With r2SCAN+U, we obtain for Na5Co3F12 (space group P-1) a cell volume per atom of 11.9 Å^3/atom.
Calculations on NaZn2InTe4 (space group I-42m) with HSE06+D3 yield a formation energy per atom of -0.54 eV atom⁻¹.
With DFT (r2SCAN), we obtain for Zr4InN2 (space group Cmcm) a net magnetic moment μ of 0.00 μB per atom.
Calculations on manganese(III) arsenate (MnAsO4) (space group P21/c) with DFT (r2SCAN) yield a mean free path above which phonons carry half of the heat at 300 K (Boltzmann transport, r²SCAN) of 16.0 nm and a four-phonon scattering rate of heat-carrying phonons normalized to their total rate at 300 K (Boltzmann equation, r2SCAN functional) of 15.2 %.